Calculations on UAc₃O₇ [Cmcm] with HSE06 (remark: without spin-orbit coupling) yield a minimum vertical separation between the two lowest conduction bands near the CBM (HSE06, up to 5 eV) of 0.00 eV.
With HSE06, we obtain for Ca₂SiO₄ [Pbam] a minimum vertical separation between the two lowest conduction bands near the CBM (HSE06, up to 5 eV) of 1.06 eV.
Calculations on Al₂InN₃ [Cmc2₁] with HSE06 yield a minimum vertical separation between the two lowest conduction bands near the CBM (HSE06, up to 5 eV) of 2.37 eV.
Calculations on layered perovskite Nb₂Sr₂O₇ [Cmc2₁] with HSE06 yield a minimum vertical separation between the two lowest conduction bands near the CBM (HSE06, up to 5 eV) of 0.11 eV.
Calculations on langasite-type NbGa₃Ba₃Si₂O₁₄ with HSE06 yield a minimum vertical separation between the two lowest conduction bands near the CBM (HSE06, up to 5 eV) of 0.11 eV.
Calculations on Sc₃YO₆ [Ia3̄] (carriers: electrons) with HSE06 yield a minimum vertical separation between the two lowest conduction bands near the CBM (HSE06, up to 5 eV) of 0.60 eV.
With HSE06, we obtain for Bi₆TeO₁₂ [R3̄] a minimum vertical separation between the two lowest conduction bands near the CBM (HSE06, up to 5 eV) of 0.40 eV.
Calculations on Pr₂TeO₆ [P2₁2₁2₁] with HSE06 (remark: without spin-orbit coupling) yield a minimum vertical separation between the two lowest conduction bands near the CBM (HSE06, up to 5 eV) of 0.47 eV.